Ho3Co2Ge4 [No. 12] by r2SCAN → electric field gradient Vzz at Co 4.74 ×10²¹ V/m², electric field gradient asymmetry η at the cobalt nucleus 0.91, abs(CQ) for Co 48.2 MHz, Co NQR frequency ν_NQR (highest line) 9.39 MHz
Sr2BiSbO6 [Pn-3] by r2SCAN → electric field gradient Vzz at Bi -0.77 ×10²¹ V/m², electric field gradient asymmetry η at the bismuth nucleus 0.00, abs(CQ) for Bi 7.84 MHz, Bi NQR frequency ν_NQR (highest line) 1.31 MHz, electric field gradient Vzz at Sb -0.139 ×10²¹ V/m², electric field gradient asymmetry η at the antimony nucleus 0.00
TmCoGa5 [No. 123] by r2SCAN → electric field gradient Vzz at Co -0.31 ×10²¹ V/m², electric field gradient asymmetry η at the cobalt nucleus 0.00, abs(CQ) for Co 3.15 MHz, Co NQR frequency ν_NQR (highest line) 0.674 MHz
Ta2NiSe7 [No. 12] by r2SCAN+rVV10 → electric field gradient Vzz at Ni -5.67 ×10²¹ V/m², electric field gradient asymmetry η at the nickel nucleus 0.29, abs(CQ) for Ni 22.2 MHz, Ni NQR frequency ν_NQR (highest line) 11.3 MHz
Ca2Rh2As [No. 43] by r2SCAN → electric field gradient Vzz at Ca -3.34 ×10²¹ V/m², electric field gradient asymmetry η at the calcium nucleus 0.95, abs(CQ) for Ca 3.29 MHz, Ca NQR frequency ν_NQR (highest line) 0.636 MHz, electric field gradient Vzz at Rh -10.0 ×10²¹ V/m², electric field gradient asymmetry η at the rhodium nucleus 0.59
La3Mg3PdAu2 [P-62m] by r2SCAN → electric field gradient Vzz at La -1.71 ×10²¹ V/m², electric field gradient asymmetry η at the lanthanum nucleus 0.67, abs(CQ) for La 8.52 MHz, La NQR frequency ν_NQR (highest line) 1.74 MHz, electric field gradient Vzz at Mg 0.50 ×10²¹ V/m², electric field gradient asymmetry η at the magnesium nucleus 0.62
Tl2HfSe3 [No. 11] by r2SCAN+rVV10 → electric field gradient Vzz at Hf -3.93 ×10²¹ V/m², electric field gradient asymmetry η at the hafnium nucleus 0.34, abs(CQ) for Hf 320 MHz, Hf NQR frequency ν_NQR (highest line) 67.7 MHz
BaGaGe [No. 194] by r2SCAN → electric field gradient Vzz at Ga -0.36 ×10²¹ V/m², electric field gradient asymmetry η at the gallium nucleus 0.00, abs(CQ) for Ga 1.50 MHz, Ga NQR frequency ν_NQR (highest line) 0.752 MHz, electric field gradient Vzz at Ge -4.60 ×10²¹ V/m², electric field gradient asymmetry η at the germanium nucleus 0.00